| Compound | Space group | Case | Functional | Result |
|---|---|---|---|---|
| Ru3Mo4 | #139 | lattice parameters set to W3Mo4 values | DFT (r2SCAN) | bulk modulus 203 GPa |
| NbCu3Al | Cmcm | +1.5% uniaxial strain along [001] | hybrid DFT (HSE06) | theoretical VBM–CBM gap 0.00 eV |